Simulation summary

With DFT (r2SCAN), we obtain for Pb3IrO7 (space group Cmcm, no. 63) a distance to the next valence band of its spin of 0.00 eV. Calculations on Ca3NS (space group C2/c, no. 15) with DFT (r2SCAN) yield a distance to the next valence band of its spin of 0.03 eV. With DFT (r2SCAN), we obtain for AuPuF6 (space group P-1, no. 2) a distance to the next valence band of its spin of 0.73 eV. With r2SCAN+U, we obtain for Na3Co2PdO6 (space group C2) a distance to the next valence band of its spin of 0.01 eV. Calculations on Ca5P3 (space group I4/mcm, no. 140) with r2SCAN+rVV10 yield a distance to the next valence band of its spin of 0.15 eV. Calculations on Ba3NiO4 (space group R-3, no. 148) with r2SCAN+U yield a distance to the next valence band of its spin of 0.00 eV. Calculations on Li2NiAlO4 (space group P2/m) with r2SCAN+U yield a distance to the next valence band of its spin of 0.03 eV. Calculations on TlIr(PO4)2 (space group C2/m, no. 12) with DFT (r2SCAN) yield a distance to the next valence band of its spin of 0.17 eV.